First-principles data

According to DFT (LDA), Cd₂SSe [P6₃mc, No. 186] has a calculated band gap of 0.40 eV.